Calculated properties

HSE06 predicts that NiCu3In2 [P-3m1] has a min. optical phonon freq. at Γ (imag. as negative) of 72.30 cm⁻¹.

SevenNet-0 (machine-learned potential) gives Co2AlGe [P4/mmm, #123] a min. optical phonon freq. at Γ (imag. as negative) of 100.4 cm⁻¹.

PET-MAD-S 1.6 (machine-learned potential) predicts that SrAg2PbS4 [I-42m, #121] (-0.75% strain applied along the [100] axis) has a min. optical phonon freq. at Γ (imag. as negative) of 51.81 cm⁻¹.

AM05 gives A15 V3Ga a min. optical phonon freq. at Γ (imag. as negative) of 107.8 cm⁻¹.

PBEsol predicts that TiZr4 [R-3m, #166] has a min. optical phonon freq. at Γ (imag. as negative) of 17.45 cm⁻¹.

r2SCAN gives cubic TiS2 [Fd-3m] (-0.75% biaxial strain in the (110) plane) a min. optical phonon freq. at Γ (imag. as negative) of -49.76 cm⁻¹.

PBEsol gives Y3AgZn2 [P4/mmm, #123] a min. optical phonon freq. at Γ (imag. as negative) of 75.73 cm⁻¹, a ρab (phonon-limited, 300 K) of 54.31 μΩ·cm, an e-ph resistivity at 300 K (I ∥ c) of 80.97 μΩ·cm, a λep of 0.483 and a 300 K electron mean free path of 3.072 nm.

PBEsol gives NbAuAl2 [P4/mmm, #123] (+2% (100) biaxial strain, out-of-plane dimension fixed) a min. optical phonon freq. at Γ (imag. as negative) of 69.94 cm⁻¹.

r2SCAN gives InGaS2Se [Cm, #8] (biaxial ε∥ = +2.25%, (001) plane) a min. optical phonon freq. at Γ (imag. as negative) of 37.39 cm⁻¹.

HSE06 gives LuCuSe2 [R-3m, #166] a min. optical phonon freq. at Γ (imag. as negative) of 60.82 cm⁻¹.

LDA gives Al2B [P-3m1, #164] a min. optical phonon freq. at Γ (imag. as negative) of 109.3 cm⁻¹.

HSE06 gives A15 Mo3Sn [Pm-3n] (-3% biaxial strain in the (001) plane) a min. optical phonon freq. at Γ (imag. as negative) of 104.0 cm⁻¹.

MACE-MPA-0 (machine-learned potential) gives Ga3BN2P2 [P3m1, #156] (same cell size and shape as Al3BN2P2) a min. optical phonon freq. at Γ (imag. as negative) of 58.11 cm⁻¹.

PET-OMat-S (machine-learned potential) predicts that GaAlNP [P3m1, #156] has a min. optical phonon freq. at Γ (imag. as negative) of 108.2 cm⁻¹.

r²SCAN+D3(BJ)-ATM gives LiLuRuH6 [F-43m, #216] a min. optical phonon freq. at Γ (imag. as negative) of 162.7 cm⁻¹, an average electronic part of the relative permittivity of 5.268, a directionally averaged long-wavelength refractive index of 2.295 and an optical anisotropy Δn (ne − no) of 0.000.

PBEsol gives Sr3BeN2O [P4/mmm, #123] a min. optical phonon freq. at Γ (imag. as negative) of 80.46 cm⁻¹.

PET-MAD-S 1.6 (machine-learned potential) gives Rb4ZnAs2 [R-3m, #166] a min. optical phonon freq. at Γ (imag. as negative) of 33.09 cm⁻¹, a directionally averaged lattice thermal conductivity κL at 300 K of 0.823 W/mK, a lattice thermal conductivity perpendicular to the c axis at 300 K of 0.921 W/mK, a κL along the c axis at 300 K of 0.625 W/mK and a κl,avg (300 K, no isotope scattering) of 0.825 W/mK.

PET-OMat-S (machine-learned potential) predicts that LuBi2O4Cl [P4/mmm, #123] (same cell size and shape as SmBi2O4Cl) has a min. optical phonon freq. at Γ (imag. as negative) of 46.92 cm⁻¹.

rVV10 gives Hf2TiS6 [P-3m1, #164] (biaxial ε∥ = +1%, (0001) plane) a min. optical phonon freq. at Γ (imag. as negative) of -92.09 cm⁻¹.

PET-OMat-S (machine-learned potential) predicts that V3IrRh2 [C2/m, #12] has a min. optical phonon freq. at Γ (imag. as negative) of 68.20 cm⁻¹.

SevenNet-l3i5 (machine-learned potential) predicts that MgHgZn2Te4 [P-4m2, #115] (same cell size and shape as CdHgZn2Te4) has a min. optical phonon freq. at Γ (imag. as negative) of 28.30 cm⁻¹.

HSE06 gives Heusler TiCu2Al a min. optical phonon freq. at Γ (imag. as negative) of 146.3 cm⁻¹.

PBEsol predicts that TlKF2 [R-3m, #166] has a min. optical phonon freq. at Γ (imag. as negative) of 41.22 cm⁻¹, an average electronic part of the relative permittivity of 3.121, a directionally averaged long-wavelength refractive index of 1.767 and an optical anisotropy Δn (ne − no) of -0.153.

HSE06 predicts that hexagonal perovskite BaNiO3 (-2% strain applied along the [0001] axis) has a min. optical phonon freq. at Γ (imag. as negative) of 38.29 cm⁻¹.